Computed values

V_O near the a-La2O3/a-SiO2 interface, 4.9 Å into the amorphous La2O3 from interface 2, at a site bonded to 4 La by HISS (remark: one site in one model; the glass itself may hold the carrier; the same calculation in HSE06 missed its lab check) -> E(+1/0) − EV, with EV of amorphous La2O3 4.81 eV